Computed values

Q: What does DFT (r2SCAN) give for an O atom (bonded to 3 Ga; 3.71 Å from the defect) at interstitial H (charge +1; as a hydroxyl; nearest metals Ga at 2.3 Å, Ga at 2.6 Å, Ga at 2.8 Å, Ga at 2.8 Å and Ga at 2.8 Å) in amorphous indium gallium oxide with an atomic In:Ga ratio of 1:5 (remark: such values missed their lab check; a learned potential made the glass)?
A: The oxygen-17 quadrupolar coupling C_Q is 4.87 MHz and the electric-field-gradient (EFG) asymmetry η is 0.51.

Task: estimate the DD-RSH-CAM result for a boron-on-phosphorus substitution in InAlP2 (indium aluminum phosphide) (P-4m2).
Answer: zero-phonon line (ZPL) for electron capture at q = -1 1.24 eV, lattice relaxation energy for electron capture by the -1 charge state 0.29 eV, average vibrational quantum for electron capture by a centre of charge -1 37 meV, lower bound on the Huang–Rhys factor S for electron capture in charge state -1 7.9, classical barrier for electron capture by multiphonon emission at a center of charge -1 0.78 eV and emission peak energy for radiative electron capture in charge state -1 0.95 eV

Task: estimate the DFT (r2SCAN) result for an O atom (bonded to 3 In and 1 Zn; 3.37 Å from the defect) at an O vacancy holding one H (charge -1; as H on metal; the missing O was bonded to 3 In and 1 Zn; nearest metals In at 1.6 Å, In at 2.0 Å, Zn at 2.1 Å, In at 2.7 Å and In at 3.4 Å) in amorphous In-Ga-Zn oxide (In:Ga:Zn = 5:1:3) (remark: such values missed their lab check; a learned potential made the glass; it may ionize in a larger cell; metals trap two of the electrons, and in HSE06 such forms are almost never as stable as charge +1).
Answer: oxygen-17 quadrupolar coupling C_Q -1.84 MHz and electric-field-gradient (EFG) asymmetry η 0.26

Q: What does harmonic transition-state theory on r2SCAN+rVV10//rev-vdW-DF2 give for ScI3* + H* → ScI2* + HI* over the Al/Sc-terminated (111) face of Al3Sc at an initial H coverage of 10.3 nm⁻² (1.16 nm² cell) (remark: the same calculation in rev-vdW-DF2 missed its lab check on clean surfaces' barriers; the path's real top is probably higher; only an estimate, as no saddle converged; may be too fast, as any rise to the separated fragments isn't counted)?
A: The log10(k_f/s⁻¹) at 200 °C, per site at unit coverages is -12.5, the log10(k_f/s⁻¹) at 300 °C, per site at unit coverages is -7.8 and the log10(k_f/s⁻¹) at 400 °C, per site at unit coverages is -4.4.

Q: What does HSE06 on r2SCAN geometries give for an O atom (bonded to 2 Ga and 1 Zn at 1.78 to 1.89 Å) in a-InGaZnO (In:Ga:Zn = 1:2:1) (defect-free, quenched sample 7) (remark: such values missed their lab check; a learned potential made the glass)?
A: The oxygen-17 quadrupolar coupling C_Q is 4.95 MHz.

Task: estimate the RPBE//rev-vdW-DF2 result for CH2CHCH adsorbed on Al/Rh-terminated RhAl(110) precovered with 5.9 Al(CH3) per nm² (1.01 nm² cell) (remark: the same calculation in rev-vdW-DF2 missed its lab check on clean surfaces; the layer rearranges into a higher form than its reference, and a lower one may exist; an adsorbed state may be short-lived).
Answer: formation energy with CH4(g) and H2(g) as reference states 6.10 eV and change in adsorbate binding energy from the clean surface (positive = weakened, negative = strengthened) 1.80 eV

Task: estimate the PBEsol on HSE06 geometries result for the complex formed by an aluminum-on-silicon substitution and a nitrogen-on-oxygen substitution in hafnon (hafnium orthosilicate) (charge +3, spin 1/2, about C1 symmetry, nucleus: O with 1 N at 1.16 Å and 2 Hf at 2.41 to 2.64 Å, 1.16 Å from the atom with the most spin).
Answer: isotropic hyperfine parameter a for ¹⁷O 0.82 MHz, ¹⁷O anisotropic HFCC A_aniso (A∥ = A_iso + 2A_aniso) -42.8 MHz, ¹⁷O NQCC 6.53 MHz and Voronoi spin population of the atom 0.239 electrons

Q: What does PBEsol on HSE06 geometries give for the complex formed by an yttrium-on-germanium substitution and an oxygen vacancy in hexagonal germanium oxide (charge 0, spin 1/2, about C1 symmetry, nucleus: O with 2 Ge at 1.77 to 1.78 Å and 1 Y at 2.90 Å, 1.78 Å from the atom with the most spin) (remark: this charge is never the stable one)?
A: The isotropic hyperfine parameter a for ¹⁷O is -39.4 MHz, the ¹⁷O anisotropic HFCC A_aniso (A∥ = A_iso + 2A_aniso) is -17.0 MHz, the ¹⁷O NQCC is -6.04 MHz and the Voronoi spin population of the atom is 0.102 electrons.

Task: estimate the hybrid DFT (HSE06) result for the complex formed by a carbon-on-silicon substitution and a titanium-on-silicon substitution in beta-silicon nitride (P63/m) (charge +1, spin 1/2, about C1 symmetry, nucleus: Ti with 4 N at 1.85 to 1.97 Å, part of the defect, 3.33 Å from the atom with the most spin) (remark: transition-metal guests' couplings missed their lab check).
Answer: isotropic hyperfine parameter a for ⁴⁷Ti 0.66 MHz and axial component of the ⁴⁷Ti hyperfine tensor, (A∥ − a_iso)/2 0.09 MHz

Task: estimate the hybrid DFT (HSE06) result for Mg on Hf's site next to a vacancy of O in monoclinic HfO2 (P21/c) (on the O site with 3 Hf neighbours at a mean 2.08 Å, net spin 1 μB at charge -1 and 0 μB at charge -2, in a metastable form at charge -2) (remark: the host also self-traps holes; such energies were too low in their lab check).
Answer: vertical photoluminescence energy for hole capture at charge -2 4.04 eV

Q: What does HSE06 on r2SCAN+rVV10 geometries give for Lu-substituted m-phase HfO2 (P21/c) with a Lu cation fraction of 6.25% and a compensating O-vacancy fraction of 1.56% (clamped to the polar phase's (111) plane at -2% biaxial strain, in its own lowest orientation, one quasi-random Hf30Lu2O63 cell) (remark: not checked against measurements; the monoclinic phase is strongly distorted)?
A: The relative energy with respect to the ferroelectric Pca2_1 film is -18.9 meV per formula unit.

Q: What does optB86b-vdW on r2SCAN geometries give for a vanadium-on-silicon substitution in niobium disilicide (P6222) (rich limits set by the pure elements or spontaneous vacancies, ignoring other compounds) (remark: not checked against measurements)?
A: The V impurity formation energy in the Nb-rich limit, referenced to bulk V is 0.73 eV and the V impurity formation energy in the Si-rich limit, referenced to bulk V is 1.53 eV.

Task: estimate the r2SCAN+rVV10 result for anatase TiO2 with 3 V for Ti and 1 Li for Ti in 16 formula units (lowest arrangement found, stress-free, space group P1, the ideal anatase cell's axes a ≤ b) (remark: not checked against measurements).
Answer: cell parameter a 3.765 angstrom, unit cell parameter b 3.787 angstrom, cell parameter along the c axis 9.403 angstrom, volume per formula unit 33.52 Å^3 and max. cell-angle deviation from 90° 0.5 deg

Task: estimate the DFT (r2SCAN) result for a Zn atom (neighbours O at 1.85, 1.87 and 2.02 Å; nearest metal Zn at 2.80 Å; 2.31 Å from the defect) at an O vacancy (charge +2; the missing O was bonded to 1 Ga and 3 Zn; nearest metals Ga at 2.1 Å, Zn at 2.3 Å, Zn at 2.4 Å, Zn at 2.5 Å and Zn at 3.2 Å) in amorphous Ga-Zn oxide (Ga:Zn = 1:2) (remark: such values missed their lab check; a learned potential made the glass).
Answer: ⁶⁷Zn quadrupolar coupling constant C_Q 46.1 MHz and electric-field-gradient (EFG) asymmetry η 0.76

Task: estimate the PBEsol on r2SCAN geometries result for interstitial Mo in amorphous Ta3N5 (charge +5, Fermi level at mid-gap, mean over cells' lowest sites) (remark: not checked against measurements; a learned potential made the glass).
Answer: insertion energy relative to bulk Mo -2.62 eV and solution energy referenced to the isolated Mo atom -9.73 eV

Task: estimate the rev-vdW-DF2 result for a CpZr(NMe2)3 adsorbate on the otherwise clean Ru(0001) surface (coverage 0.99 per nm², intact) (remark: partly dissociated, with a bond stretched by over 18%).
Answer: d_min(Zr_ads-Ru_surf) 2.74 angstrom

Q: What does RPBE//r2SCAN+rVV10 give for the etch step (*Si)(*SiH)2SiBr + Br2(g) → (*Si)(*SiH)SiBr2 + *SiHBr (Br2 breaking the Si-Si chain bond) on hydrogen-terminated silicon (110) with one Si-H bond per top-layer atom (1.25 nm² cell) (remark: not checked against measurements; a ligand bridges two atoms, which the equation doesn't show; other bonds change too)?
A: The reaction energy from separated reactants to product is 0.98 eV.

Task: estimate the LDA on PBEsol geometries result for randomly placed Ga atoms on W sites in W (Im-3m) (3.0 per 100 lattice sites).
Answer: density of states at the Fermi level 0.44 states/(eV atom)

Task: estimate the TASK on r2SCAN geometries result for heavily O-doped 4H-SiC (P6_3mc) with 2.78% substitution on the Si sublattice (1.3×10²¹ cm⁻³) (periodic array of neutral dopants, site beside 4 C (hexagonal), at the undoped r2SCAN lattice, site symmetry m, no spin-orbit coupling) (remark: not checked against measurements; another form is close in energy, and other methods may prefer it; other states lie between the host-like edges).
Answer: computed doping-induced band gap change between the host-like band edges 0.102 eV

Q: What does RPBE on rescaled r2SCAN geometries give for a free-standing 0.63 nm thick (11-20) film of Pd2Al3 (P-3m1) (3 atomic layers, 300 K, current along [1-100]) (remark: not checked against measurements)?
A: The width-normalised Sharvin conductance G_Sh/W is 5.43 G₀/nm, the area-specific ballistic conductance G_bal/A is 0.655 ×10¹⁵ S/m², the (G_bal/A)/(G_bal/A)_bulk is 1.17 and the CRTA conductivity divided by the bulk value at identical τ is 0.793.

Q: What does DFT (r2SCAN) give for Ta in solid solution in rhodium silicide (Pnma) (rich limits set by the pure elements or spontaneous vacancies, ignoring other compounds) (remark: not checked against measurements)?
A: The equilibrium activation energy for diffusion by the interstitial mechanism, relative to its most stable site (Rh-rich limit) is 4.54 eV and the equilibrium activation energy for diffusion by the interstitial mechanism, relative to its most stable site (Si-rich limit) is 4.68 eV.

Q: What does HSE06-D3(BJ)//r2SCAN+rVV10 give for the ligand transfer F* + Hacac → acac* + HF, which hands acac to a top Ga atom (originally bonded to 3 N and 3 F) on GaN(0001), with three F for every four top Ga atoms (1.40 nm² cell) (remark: r2SCAN+rVV10 missed its lab check on barriers; a higher saddle may lie on the way; a more strongly bound state lies off this path; other bonds change too; the barrier may be largely the molecule's release from another site; the polar slab has an unscreened field)?
A: The effective barrier including desorption, defined as the largest rise from any state to a later state is 1.31 eV.

Q: What does RPBE on r2SCAN geometries give for Ca migration by the vacancy mechanism in OsAl (Pm-3m) (on Os's site, paired with a vacancy of Os) (remark: the same calculation in r2SCAN missed its lab check; an upper bound)?
A: The E_a for diffusion at constant c_v is 2.33 eV.

Q: What does r2SCAN on HSE06 geometries give for the complex formed by an aluminum-on-titanium substitution and a fluorine-on-oxygen substitution in rutile titania (P42/mnm) (charge -1, spin 1/2, about C1 symmetry, nucleus: F with 1 Al at 1.91 Å and 2 Ti at 2.18 to 2.20 Å, part of the defect, 4.44 Å from the atom with the most spin)?
A: The Voronoi spin population of the atom is 0.000 electrons.

Q: What does RPBE on r2SCAN geometries give for a palladium-on-nitrogen substitution in tantalum mononitride (P-6m2) (remark: not checked against measurements)?
A: The heat of solution of palladium (references: bulk Pd, N2) is 9.14 eV.

Task: estimate the r2SCAN+rVV10 with HSE06 band edges result for an interstitial cobalt atom in Al4Sb3As (P-43m) (an ordered alloy, with the pure elements as reservoirs) (remark: a lower state may be missing; not checked against measurements).
Answer: E_form (E_F at midgap) 1.26 eV and q minimizing the formation energy E_f(q) at E_F = E_g/2 above the VBM 1 e

Q: What does r2SCAN on r2SCAN+rVV10 geometries give for the reaction La-O + CH3OH → La-OCH3 + H-O of one molecule with one La-O bond in La2O3 in non-crystalline form (lowest found in a search over such bonds) (remark: the same calculation in r2SCAN+rVV10 missed its lab check on reaction energies; a learned potential made the glass; the search is unsure in glasses with a metal; may be too high, as the bonds picked for it gave no value; the attacked bond doesn't fully break)?
A: The net reaction energy E_rxn (reference: molecule in vacuum and empty glass matrix, negative values favorable) is -0.53 eV.

Task: estimate the DFT (r2SCAN) result for an In atom (bonded to 5 O at 2.07 to 2.21 Å) in amorphous indium zinc oxide with an atomic In:Zn ratio of 5:1 (defect-free, quenched sample 7) (remark: such values missed their lab check, which had only other elements; a learned potential made the glass).
Answer: ¹¹⁵In quadrupole coupling C_Q (eQV_zz/h) 199 MHz and electric-field-gradient (EFG) asymmetry η 0.65

Q: What does binary-encounter-Bethe (BEB) theory on G0W0 levels//ωB97X-D3(BJ) give for gaseous AsMe2(SMe) (name: (methanethiolato)dimethylarsine) (remark: not checked against measurements)?
A: The total electron impact ionisation cross-section at 70 eV is 18.3 Å², the total electron impact ionisation cross-section at 100 eV is 17.3 Å², the total electron impact ionisation cross-section at 200 eV is 13.0 Å², the total electron impact ionisation cross-section at 500 eV is 7.36 Å² and the total electron impact ionisation cross-section at 1000 eV is 4.39 Å².

Q: What does DFT (r2SCAN) give for C on O's site next to Sn on Ga's site in β-Ga2O3 (C2/m) (charge -1, on the O site with 4 Ga at 1.87 to 2.07 Å and the Ga site with 6 O at 1.94 to 2.07 Å) (remark: such values missed their lab check)?
A: The O 1s XPS binding energy shift from the pristine host (initial-state approximation, one atom 2.2 Å away from the defect center) is -0.58 eV, the O 1s XPS binding energy shift from the pristine host (initial-state approximation, one atom 2.3 Å away from the defect center) is -0.78 eV, the O 1s XPS binding energy shift from the pristine host (initial-state approximation, one atom 2.4 Å away from the defect center) is -0.27 eV, the O 1s XPS binding energy shift from the pristine host (initial-state approximation, one atom 2.6 Å away from the defect center) is -0.23 eV, the O 1s BE(defective) − BE(pristine), initial state only, single atom, 4th highest value of 4 kinds of site at 3.1 Å from the defect centre is -1.07 eV and the O 1s E_B(defective) − E_B(pristine), initial state only, single atom, 3rd highest value of 4 kinds of site at 3.1 Å from the defect centre is -0.58 eV.

Task: estimate the r2SCAN+rVV10 result for CF2 on fluorinated MgO(111) with bridging F at a surface density of 13.1 nm⁻² (coverage 1.09 per nm², intact).
Answer: deformation energy of the substrate 0.00 eV, adsorbate deformation energy 0.00 eV, interaction energy between the deformed adsorbate and the deformed surface -0.16 eV, nonlocal vdW term of the adsorption energy -0.10 eV, ΔZPE_ads 0.02 eV and highest harmonic ν̃ of the adsorbate 1212 1/cm

Task: estimate the PBEsol on HSE06 geometries result for O on N's site next to Zr on Al's site in wurtzite AlN (P63mc) (charge -1, spin 1/2, about Cs symmetry, nucleus: O with 3 Al at 1.78 to 1.96 Å and 1 Zr at 2.11 Å, part of the defect, 2.11 Å from the atom with the most spin).
Answer: isotropic hyperfine parameter a for ¹⁷O 4.06 MHz, ¹⁷O anisotropic HFCC A_aniso (A∥ = A_iso + 2A_aniso) -1.38 MHz and Voronoi spin population of the atom 0.012 electrons